clean (0001) surface of ruthenium in comparison with amorphous SiO2 bearing 4.1 OH per square nanometer, initial uptake of (2,4-dimethylpentadienyl)(ethylcyclopentadienyl)ruthenium after the inhibitor 3-hexyne (100 Pa; a layer with a one-molecule gap in each cell wherever it stays), precursor at 10 Pa by transition-state theory on rev-vdW-DF2//r2SCAN+rVV10 (no better than guessing on published processes) (remark: this method missed its lab check on sticking probabilities; first steps on ideal surfaces, not a film's selectivity; one patch of a glass that a learned potential made; the slab has a lower form; this approach missed its lab check on selectivity; uptake on Ru(0001) is rough; uptake on SiO2 is rough) -> log10 uptake rate on Ru(0001) minus log10 uptake rate on SiO2 at 250 °C -4.7, log10 uptake rate on Ru(0001) minus log10 uptake rate on SiO2 at 350 °C -4.9